DFT results

MnSnTeO6 in P-31c
functional: r2SCAN+U shifted to the HSE06 gap
threshold energy for direct absorption of 1 per micrometer: 3.72 eV
calculated onset–gap separation (E_onset − E_gap): 0.79 eV
threshold energy for direct absorption of 10 per micrometer: 4.54 eV
direct absorption coefficient at 589 nm: 0.00 per μm
ideal PCE at 0.5 μm absorber thickness (direct transitions only): 1.4 %

C14H10O6S in P21/m
functional: r2SCAN+rVV10 shifted to the HSE06 gap
threshold energy for direct absorption of 1 per micrometer: 4.04 eV
calculated onset–gap separation (E_onset − E_gap): 0.17 eV
threshold energy for direct absorption of 10 per micrometer: 4.18 eV
direct absorption coefficient at 589 nm: 0.00 per μm
ideal PCE at 0.5 μm absorber thickness (direct transitions only): 0.0 %

BaZnF4 in I4/mcm
functional: r2SCAN shifted to the HSE06 gap
threshold energy for direct absorption of 1 per micrometer: 8.19 eV
calculated onset–gap separation (E_onset − E_gap): 1.41 eV
threshold energy for direct absorption of 10 per micrometer: 8.57 eV
direct absorption coefficient at 589 nm: 0.00 per μm
ideal PCE at 0.5 μm absorber thickness (direct transitions only): 0.0 %

Sr3CuPtO6 in C2/c
functional: r2SCAN shifted to the HSE06 gap
threshold energy for direct absorption of 1 per micrometer: 3.32 eV
calculated onset–gap separation (E_onset − E_gap): 0.03 eV
threshold energy for direct absorption of 10 per micrometer: 3.50 eV
direct absorption coefficient at 589 nm: 0.00 per μm
ideal PCE at 0.5 μm absorber thickness (direct transitions only): 2.1 %

GdCdTiSbO7 in Imma
functional: r2SCAN shifted to the HSE06 gap
threshold energy for direct absorption of 1 per micrometer: 4.80 eV
calculated onset–gap separation (E_onset − E_gap): 0.32 eV
threshold energy for direct absorption of 10 per micrometer: 4.96 eV
direct absorption coefficient at 589 nm: 0.00 per μm
ideal PCE at 0.5 μm absorber thickness (direct transitions only): 0.0 %

Tl3PbCd2F9 in P-3m1
functional: r2SCAN shifted to the HSE06 gap
threshold energy for direct absorption of 1 per micrometer: 4.47 eV
calculated onset–gap separation (E_onset − E_gap): 0.06 eV
threshold energy for direct absorption of 10 per micrometer: 5.68 eV
direct absorption coefficient at 589 nm: 0.00 per μm
ideal PCE at 0.5 μm absorber thickness (direct transitions only): 0.0 %

C14H20N2S2 in P-1
functional: r2SCAN+rVV10 shifted to the HSE06 gap
threshold energy for direct absorption of 1 per micrometer: 4.26 eV
calculated onset–gap separation (E_onset − E_gap): 0.19 eV
threshold energy for direct absorption of 10 per micrometer: 4.42 eV
direct absorption coefficient at 589 nm: 0.00 per μm
ideal PCE at 0.5 μm absorber thickness (direct transitions only): 0.0 %

CsPbPuCl6 in P1
functional: r2SCAN+rVV10 shifted to the HSE06 gap
threshold energy for direct absorption of 1 per micrometer: 5.23 eV
calculated onset–gap separation (E_onset − E_gap): 1.62 eV
threshold energy for direct absorption of 10 per micrometer: 6.02 eV
direct absorption coefficient at 589 nm: 0.00 per μm
ideal PCE at 0.5 μm absorber thickness (direct transitions only): 0.1 %

Na3La9O3(BO3)8 in P-62m
functional: r2SCAN shifted to the HSE06 gap
threshold energy for direct absorption of 1 per micrometer: 6.12 eV
calculated onset–gap separation (E_onset − E_gap): 0.43 eV
threshold energy for direct absorption of 10 per micrometer: 6.60 eV
direct absorption coefficient at 589 nm: 0.00 per μm
ideal PCE at 0.5 μm absorber thickness (direct transitions only): 0.0 %

RbLuSiS4 in Pnma
functional: r2SCAN+rVV10 shifted to the HSE06 gap
threshold energy for direct absorption of 1 per micrometer: 4.13 eV
calculated onset–gap separation (E_onset − E_gap): 0.48 eV
threshold energy for direct absorption of 10 per micrometer: 4.63 eV
direct absorption coefficient at 589 nm: 0.00 per μm
ideal PCE at 0.5 μm absorber thickness (direct transitions only): 0.0 %

Na4ZnTeO6 in C2
functional: r2SCAN shifted to the HSE06 gap
threshold energy for direct absorption of 1 per micrometer: 4.87 eV
calculated onset–gap separation (E_onset − E_gap): 0.82 eV
threshold energy for direct absorption of 10 per micrometer: 5.25 eV
direct absorption coefficient at 589 nm: 0.00 per μm
ideal PCE at 0.5 μm absorber thickness (direct transitions only): 0.0 %

Ra3P6O6N8 in P-3
functional: r2SCAN shifted to the HSE06 gap
threshold energy for direct absorption of 1 per micrometer: 6.47 eV
calculated onset–gap separation (E_onset − E_gap): 0.59 eV
threshold energy for direct absorption of 10 per micrometer: 7.12 eV
direct absorption coefficient at 589 nm: 0.00 per μm
ideal PCE at 0.5 μm absorber thickness (direct transitions only): 0.0 %

hedyphane (Ca2Pb3(AsO4)3Cl)
functional: r2SCAN shifted to the HSE06 gap
threshold energy for direct absorption of 1 per micrometer: 4.87 eV
calculated onset–gap separation (E_onset − E_gap): 0.15 eV
threshold energy for direct absorption of 10 per micrometer: 5.18 eV
direct absorption coefficient at 589 nm: 0.00 per μm
ideal PCE at 0.5 μm absorber thickness (direct transitions only): 0.0 %

AcCrAsO6 in C2
functional: r2SCAN+U shifted to the HSE06 gap
threshold energy for direct absorption of 1 per micrometer: 2.83 eV
calculated onset–gap separation (E_onset − E_gap): 0.02 eV
threshold energy for direct absorption of 10 per micrometer: 3.97 eV
direct absorption coefficient at 589 nm: 0.00 per μm
ideal PCE at 0.5 μm absorber thickness (direct transitions only): 5.5 %

LiPbPuCl6 in P-31c
functional: r2SCAN+rVV10 shifted to the HSE06 gap
threshold energy for direct absorption of 1 per micrometer: 3.83 eV
calculated onset–gap separation (E_onset − E_gap): 0.30 eV
threshold energy for direct absorption of 10 per micrometer: 5.62 eV
direct absorption coefficient at 589 nm: 0.00 per μm
ideal PCE at 0.5 μm absorber thickness (direct transitions only): 0.3 %

C20H24Br2N8O6S2 in P-1
functional: r2SCAN+rVV10 shifted to the HSE06 gap
threshold energy for direct absorption of 1 per micrometer: 3.27 eV
calculated onset–gap separation (E_onset − E_gap): 0.08 eV
threshold energy for direct absorption of 10 per micrometer: 3.65 eV
direct absorption coefficient at 589 nm: 0.00 per μm
ideal PCE at 0.5 μm absorber thickness (direct transitions only): 1.3 %

Li6PuO6 in R-3m
functional: r2SCAN shifted to the HSE06 gap
threshold energy for direct absorption of 1 per micrometer: 3.54 eV
calculated onset–gap separation (E_onset − E_gap): 0.63 eV
threshold energy for direct absorption of 10 per micrometer: 4.58 eV
direct absorption coefficient at 589 nm: 0.00 per μm
ideal PCE at 0.5 μm absorber thickness (direct transitions only): 0.5 %

BaBi6O4(PO4)4 in P-1
functional: r2SCAN shifted to the HSE06 gap + spin-orbit coupling
threshold energy for direct absorption of 1 per micrometer: 4.43 eV
calculated onset–gap separation (E_onset − E_gap): 0.07 eV
threshold energy for direct absorption of 10 per micrometer: 4.53 eV
direct absorption coefficient at 589 nm: 0.00 per μm
ideal PCE at 0.5 μm absorber thickness (direct transitions only): 0.0 %

KNaSrCl4 in Imma
functional: r2SCAN+rVV10 shifted to the HSE06 gap
threshold energy for direct absorption of 1 per micrometer: 6.30 eV
calculated onset–gap separation (E_onset − E_gap): 0.15 eV
threshold energy for direct absorption of 10 per micrometer: 7.60 eV
direct absorption coefficient at 589 nm: 0.00 per μm
ideal PCE at 0.5 μm absorber thickness (direct transitions only): 0.0 %

RbK2Tb(PO4)2 in P-3m1
functional: r2SCAN shifted to the HSE06 gap
remark: 4f levels left out
threshold energy for direct absorption of 1 per micrometer: 7.05 eV
calculated onset–gap separation (E_onset − E_gap): 0.36 eV
threshold energy for direct absorption of 10 per micrometer: 7.61 eV
direct absorption coefficient at 589 nm: 0.00 per μm
ideal PCE at 0.5 μm absorber thickness (direct transitions only): 0.0 %

PmSnSbO6 in P-31c
functional: r2SCAN shifted to the HSE06 gap
remark: 4f levels left out
threshold energy for direct absorption of 1 per micrometer: 5.30 eV
calculated onset–gap separation (E_onset − E_gap): 0.30 eV
threshold energy for direct absorption of 10 per micrometer: 5.99 eV
direct absorption coefficient at 589 nm: 0.00 per μm
ideal PCE at 0.5 μm absorber thickness (direct transitions only): 0.0 %

CuF2 in Pbca
functional: r2SCAN shifted to the HSE06 gap
threshold energy for direct absorption of 1 per micrometer: 5.02 eV
calculated onset–gap separation (E_onset − E_gap): 0.06 eV
threshold energy for direct absorption of 10 per micrometer: 5.05 eV
direct absorption coefficient at 589 nm: 0.00 per μm
ideal PCE at 0.5 μm absorber thickness (direct transitions only): 0.0 %

Y(HCO2)3 in R3m
functional: r2SCAN shifted to the HSE06 gap
threshold energy for direct absorption of 1 per micrometer: 6.12 eV
calculated onset–gap separation (E_onset − E_gap): 0.25 eV
threshold energy for direct absorption of 10 per micrometer: 6.99 eV
direct absorption coefficient at 589 nm: 0.00 per μm
ideal PCE at 0.5 μm absorber thickness (direct transitions only): 0.0 %

LaAlTeO6 in P-31c
functional: r2SCAN shifted to the HSE06 gap
threshold energy for direct absorption of 1 per micrometer: 6.01 eV
calculated onset–gap separation (E_onset − E_gap): 0.38 eV
threshold energy for direct absorption of 10 per micrometer: 6.26 eV
direct absorption coefficient at 589 nm: 0.00 per μm
ideal PCE at 0.5 μm absorber thickness (direct transitions only): 0.0 %